Computed values

[HSE06 hybrid DFT] monoclinic HfO2 in No. 14, nearest-neighbor Zr_Hf–Lu_Hf pair, charge +1, spin 1, about C1 symmetry, nucleus: O with 3 Hf at 2.04 to 2.17 Å, 2.61 Å from the atom with the most spin: principal component of A(¹⁷O) with the smallest absolute value = 0.40 MHz, principal component of A(¹⁷O) with the second-largest magnitude = 0.72 MHz, ¹⁷O HFC principal value A_ii (greatest in magnitude) = -27.1 MHz, core spin-polarisation contribution to A_iso(¹⁷O) = 7.81 MHz
[HSE06 hybrid DFT] alpha-Al2O3 in No. 167, nearest-neighbor Si_Al–C_Al pair, charge +1, spin 1/2, about C3 symmetry, nucleus: O with 4 Al at 1.84 to 1.96 Å, 2.57 Å from the atom with the most spin, mean of 3 alike: principal component of A(¹⁷O) with the smallest absolute value = -3.96 MHz, principal component of A(¹⁷O) with the second-largest magnitude = -4.14 MHz, ¹⁷O HFC principal value A_ii (greatest in magnitude) = -12.3 MHz, core spin-polarisation contribution to A_iso(¹⁷O) = 1.73 MHz
[HSE06 hybrid DFT] monoclinic ZrO2 in P21/c, C on O's site next to Ca on Zr's site, charge -1, spin 1/2, on the O site with 3 Zr at a mean 2.09 Å, about C1 symmetry, nucleus: O with 3 Zr at 2.04 to 2.16 Å, 2.74 Å from the atom with the most spin: principal component of A(¹⁷O) with the smallest absolute value = -4.20 MHz, principal component of A(¹⁷O) with the second-largest magnitude = -4.61 MHz, ¹⁷O HFC principal value A_ii (greatest in magnitude) = -15.8 MHz, core spin-polarisation contribution to A_iso(¹⁷O) = 2.88 MHz